| formula | symmetry | method | result |
|---|---|---|---|
| FrRbSO4 | No. 156 | DFT (r2SCAN) | minimum S–O interatomic distance 1.47 Å; minimum Rb–O interatomic distance 2.79 Å; minimum Fr–O interatomic distance 3.01 Å |
| LaPd2PtP | No. 129 | DFT (r2SCAN) | average QTAIM atomic volume of La 19.8 Å³; average QTAIM atomic volume of Pd 18.0 Å³; average QTAIM atomic volume of Pt 21.4 Å³; average QTAIM atomic volume of P 15.4 Å³ |
| FeNb3Se6 | No. 182 | DFT (r2SCAN) | E_form -0.93 eV per atom |
| Ag3ClF4 | No. 9 | DFT (r2SCAN) | net spin moment 0.00 μB per atom |